Computed values

| Compound | Symmetry | System | Theory | Remark | Result |
|---|---|---|---|---|---|
| AlMe3 adsorbed on fluorinated anatase TiO2(101), with 5.2 terminal F and 5.2 bridging F per nm² | - | coverage 0.86 per nm², intact | r²SCAN+rVV10 | not checked against measurements; the gap nearly closes, so it's sensitive to the cell and method; counts from the monomer, though the vapour can be largely dimers; at best metastable, as a reacted form is lower in r2SCAN+rVV10 | adsorption energy (negative if bound) -0.86 eV |
| Si(100)-(2×1), with one OH and one H on each dimer, and every OH on the same side of the row | - | reaction Si-H* + SiMe3(NMe2) → Si-SiMe3* + HNMe2 (SiMe3(NMe2) = (dimethylamino)trimethylsilane), 1.18 nm² cell | optB88-vdW//r²SCAN+rVV10 | not checked against measurements | reaction energy (from the separated reactants to the adsorbed products) -0.39 eV; reaction energy (from the separated reactants to the separated products) 0.01 eV; desorption energy of the gaseous product 0.39 eV |
| adsorbate-free Mo(110) | - | reaction WF5* → WF4* + F* (further dissociation; following WF6 → WF5* + F*; the grafted W is bonded to four Mo of the surface), 1.12 nm² supercell | transition-state theory on RPBE//r²SCAN+rVV10 | not checked against measurements | log10 of the rate constant of crossing the barrier in s⁻¹ (100 °C) 9.2; log10 of the rate constant of crossing the barrier in s⁻¹ (200 °C) 9.8; log10 of the rate constant of crossing the barrier in s⁻¹ (300 °C) 10.2; log10 of the rate constant of crossing the barrier in s⁻¹ (400 °C) 10.5 |
| Ta4N5 | I4/m, No. 87 | point defect Cu_{i} | r²SCAN | not checked against measurements | solution energy (against bulk Cu) 2.53 eV |
| NiAl | Pm-3m | C trapped at a vacancy of Ni, C next to 1 Ni and 4 Al, including the vacancy's formation, C taken from CH4 with release of H2, removed Ni referred to the pure element | RPBE on rescaled r²SCAN geometries | not checked against measurements | solution energy (without zero-point energy) 4.98 eV; solution energy (with zero-point energy from r2SCAN) 4.43 eV |
| diamond (carbon) | - | point defect Ru_{C}, total spin moment of 0 μB in the 0 charge state and 1 μB in the -1 charge state | r²SCAN | one charge would lose its carrier to a band; such energies were too low in their lab check | vertical photoionization energy (electron release from charge -1) 0.27 eV; vertical emission energy if radiative (hole capture at charge -1) 4.09 eV |
| free pair of neutral fluorine and silicon atoms | - | classical trajectories on the repulsive branch of the lowest potential curve found, at the stated c.m. energy | scalar-relativistic Hartree-Fock | not checked against measurements | momentum-transfer cross section (at 100 eV) 2.09 Å²; momentum-transfer cross section (at 300 eV) 1.18 Å²; momentum-transfer cross section (at 1000 eV) 0.479 Å²; momentum-transfer cross section (at 3000 eV) 0.191 Å² |
| reaction Cu(dmap)2* → Cu(dmap)* + dmap* on Al-terminated θ-CuAl2(001) precovered with 5.5 CH3 per nm² | - | 1.83 nm² cell, dmap: 1-dimethylamino-2-propoxide | optB88-vdW//rev-vdW-DF2 | the same calculation in rev-vdW-DF2 missed its lab check on clean surfaces' barriers; the surface itself rearranges; the layer rearranges into a higher form than its reference, and a lower one may exist | activation barrier from the adsorbed reactant 0.17 eV; energy of the transition state relative to the gas-phase reactant -3.79 eV |